DFT results

Crystal	Space group	Theory	Result
IrB	P4/nmm	r²SCAN	enthalpy of formation -0.22 eV per atom
Tl₂SiS₃	P-1	r2SCAN+rVV10	bulk/shear modulus ratio 2.36; vl 2.47 km/s; shear-wave speed cs 1.29 km/s; Debye-averaged speed of sound 1.44 km/s; Debye temp. 145 K; minimal lattice thermal conductivity (k_min) 0.32 W/m-K
GaNbRu₂	P4/mmm	r²SCAN	computed electronic band gap 0.00 eV
Cu3Au4Ga2	C2/m	r²SCAN	unscreened plasma frequency 7.63 eV; RMS Fermi velocity 10.7 ×10⁵ m/s; product of resistivity and mean free path 9.28 ×10⁻¹⁶ Ω m²; min. plasma freq. 6.91 eV; maximum plasma frequency 8.33 eV; resistivity × MFP along the best axis 7.93 ×10⁻¹⁶ Ω m²
Mn₂CuCsCl₈	P-3	r2SCAN+U+rVV10	V/N 25.3 Å3/atom
Pt₂BaGe₂	C2/m	r²SCAN	unscreened plasma frequency 3.00 eV; RMS Fermi velocity 5.04 ×10⁵ m/s; product of resistivity and mean free path 29.8 ×10⁻¹⁶ Ω m²; min. plasma freq. 2.81 eV; maximum plasma frequency 3.11 eV; resistivity × MFP along the best axis 26.6 ×10⁻¹⁶ Ω m²
TlGeVTe₃	P2₁/m	r2SCAN+rVV10	density of states at the Fermi energy including spin-orbit interaction 0.16 per eV per atom
Al₈Rh₂Ti	Immm	r²SCAN	ratio of absorption cross-section to particle volume for a small sphere suspended in water at wavelengths of 400 to 700 nm 11 μm²/μm³; ratio of absorption cross-section to particle volume for a small sphere suspended in water at wavelengths of 700 to 1350 nm 4.9 μm²/μm³